Simulation summary

Compound & Symmetry & System & Method & Remark & Theoretical band gap [eV] \\
\hline
HfTi2 & P6/mmm & on the lattice of HfZr2 & r2SCAN & - & 0.00 \\
Sr4Y3Sc5O16 & Pm & - & HSE06 & - & 5.18 \\
W4V2CN5 & P3m1 & - & HSE06 & - & 0.00 \\
CsHO & Cmc21 & - & HSE06 & - & 5.48 \\
Pt2SeS3 & P-3m1 & - & optB88-vdW & - & 0.36 \\
Na2MoBr6 & R-3 & -3% uniaxial strain along [11-20] & PBEsol+DMFT & - & 0.00 \\
Sn2Ge2S3Se & Cm & +2% biaxial strain in the (001) plane & BLYP & doubtful: the gap is so narrow that the bands may be crossed or inverted & 0.13 \\
MgTaPt2 & P4/mmm & - & LDA (VWN) & - & 0.00 \\
Li2AuCu3 & P4/mmm & on the lattice of Pd2AuCu3 & HSE06 & - & 0.00 \\
ZrFe4Au & F-43m & -0.5% biaxial strain in the (001) plane & HSE06 & - & 0.00 \\
NaSe & P-1 & - & vdW-DF-cx & - & 1.01 \\
In3AlP3Sb & R3m & - & HISS & - & 0.57 \\